Calculated properties

B_Si near the interface of SiO2 with the polar (0001) and (000-1) faces of 4H-SiC, 1.5 Å into the amorphous SiO2 from interface 2, the C face, (000-1), of 4H-SiC against SiO2, at a site bonded to 1 C + 3 O | TASK (remark: one site in one model; shallow levels aren't counted) | stable charge state in the p-type limit (EF at the top of the 4H-SiC valence band) 0.00 e | stable charge state at the CBM of 4H-SiC -1 e
undercoordinated C site (three Si neighbors, one dangling bond) to which Cl has been added near the boundary between Al2O3 and 4H-SiC(0001), d = 1.0 Å into 4H-SiC, interface 2: Al2O3/C-face 4H-SiC(000-1) | HSE06 (remark: one site in one model; shallow levels aren't counted; a lower structure may be missing; includes a wider rearrangement of the stack; involves a charge that breaks a bond of the interface's own; the carrier is trapped on other atoms nearby) | stable charge state in the p-type limit (EF at the top of the 4H-SiC valence band) 0.00 e | stable charge state at the CBM of 4H-SiC -2 e